clean α-Al2O3(0001) surface, Cl atom (bonded to Al of the surface) of the adsorbed product of the step SiCl3* → SiCl2* + Cl* (earlier: Si2Cl6 dissociates at its bond to SiCl3; SiCl3 = trichlorosilyl), adsorption density 0.73 nm⁻²
functional: PBEsol ΔSCF on r²SCAN+rVV10 geometries
remark: its lab check passed, but had no case like this; the product may have lower forms
Cl 2p3/2 core ionization energy (relative to the vacuum level of the surface with no adsorbate, calibrated using one experimental peak): 203.70 eV

amorphous indium gallium oxide with an atomic In:Ga ratio of 1:5, O atom (bonded to 3 Ga; 3.60 Å from the defect) at interstitial H (charge +1; as a hydroxyl; nearest metals Ga at 2.4 Å, Ga at 2.5 Å, Ga at 2.7 Å, Ga at 2.7 Å and In at 3.5 Å)
functional: HSE06 on r²SCAN geometries
remark: such values missed their lab check; a learned potential made the glass; includes a lasting rearrangement of the glass
C_Q(¹⁷O): 7.21 MHz

GaN, Be–Al complex (Be_Ga–Al_Ga), charge 0, spin 1/2, about Cs symmetry, nucleus: Al with 4 N at 1.88 to 1.90 Å, part of the defect, 1.89 Å from the atom with the most spin
functional: DD-PBE0 on HSE06 geometries
remark: the isotropic part lacks core polarization
²⁷Al isotropic hyperfine coupling constant: -26.8 MHz
b(²⁷Al) = (A∥ − A_iso)/2: 1.11 MHz

rutile TiO2 codoped with 2 In_Ti and 1 Mo_Ti per 16 f.u., space group P1, lowest-energy configuration sampled, fully relaxed at zero pressure, a ≤ b in the parent rutile frame
functional: r²SCAN+rVV10
remark: not checked against measurements; the rutile cell can't hold a distortion that may lower it
unit cell parameter a: 4.630 Å
lattice parameter b: 4.643 Å
c: 3.001 Å
V/f.u.: 32.26 Å³
maximum deviation from 90° of the angles between lattice vectors: 0.9 degrees

initially bare Si(111), with adatoms and rest atoms (2×2), after adsorbing 1.3 I per nm², reaction I(g) → I(surface), 1.53 nm² cell
functional: r²SCAN+rVV10
remark: this method missed its lab check on metals; a rebuilt layer, which a real surface needn't reach
ΔEr averaged over coverage from 0 to this value: -3.19 eV

shorted capacitor of tetragonal (P4mm) PbTiO3 (001) on SrO-ended SrRuO3(001) and under Pd(001), 17 cation planes thick, ending in TiO2, cubic perovskite SrRuO3 and fcc Pd strained to fit the film, abrupt single-domain model, at the top electrode
functional: TASK on r²SCAN+rVV10 geometries
remark: the same calculation in r2SCAN+rVV10 missed its lab check; sensitive to spin; a band edge is near the Fermi level in r2SCAN+rVV10, so carriers may spill into the film; carriers spilled into the film in r2SCAN+rVV10, so barriers and fields reflect a pinned band edge, not the interface; includes any change in the interface's bonding
switching-induced shift of the electron injection barrier (P away from minus toward the electrode): 1.06 eV

amorphous In-Ga-Zn oxide (In:Ga:Zn = 1:4:1), O vacancy holding one H (charge 0; as H on metal; the missing O was bonded to 1 In and 2 Ga; nearest metals Ga at 1.7 Å, Ga at 2.1 Å, In at 3.0 Å, Ga at 3.2 Å and Ga at 3.3 Å)
functional: HSE06 on r²SCAN geometries
remark: not checked against measurements; a learned potential made the glass; it may ionize in a larger cell; this form is never the stable one in HSE06
In, Ga and H hyperfine-induced ESR width (SD of the full spectrum about its centre): 787.3 mT
standard deviation of the full EPR spectrum due to In, Ga and H hyperfine splittings excluding the largest-contributing nucleus: 16.1 mT
spin participation number divided by the number of atoms in the cell (N ≈ 170): 0.022

3C-SiC [F-43m], Ga on C's site, charge +1, 2 unpaired electrons
functional: DFT-HSE06
remark: rough, as its electronic state depends on the k-points
nearest-neighbor Ga–Si distance: 2.20 Å
Ga–Si stretching force constant for the nearest Si atom: 13.9 eV/Å²
2nd to 4th shortest Ga–Si interatomic distance: 2.21 Å
Ga–Si stretching force constant for the 2nd to 4th nearest Si atoms: 11.6 eV/Å²